Computed values

Zr3P (space group Pnma)
functional: r2SCAN
volume: 19.9 Å³/atom

cobaltite (CoAsS), temperature: 300
functional: Boltzmann equation in PET-MAD, on a structure that the potential relaxed and DFT didn't
share of the lattice thermal conductivity that is tunnelling between modes at 300 K by the Boltzmann equation in a learned potential: 0.0 %
share of the heat-carrying phonons' scattering that is by four-phonon collisions at 300 K by the Boltzmann equation in a learned potential: 4 %
free path beyond which half of the heat is carried at 300 K by the Boltzmann equation in a learned potential: 79.3 nm

Bi2OS2 (space group P4/nmm)
functional: a fit to the RPA's screening (on r²SCAN's bands)
inverse range of the screening: 1.24 Å⁻¹

CsHgCl (space group P4/nmm, no. 129)
functional: HSE06
volume: 42.6 Å³/atom

Tl$_2$SnI$_4$ (space group Pbam, no. 55)
functional: r²SCAN+rVV10
net magnetic moment: 0.00 μB/atom

Th2Be2AlSi (space group P-6m2)
functional: r2SCAN
volume: 20.1 Å³/atom

La5Mg (space group Cmmm)
functional: r2SCAN
volume: 34.8 Å³/atom

CsSiI$_3$ (space group R3m, no. 160)
functional: r²SCAN+rVV10
formation energy: -0.81 eV/atom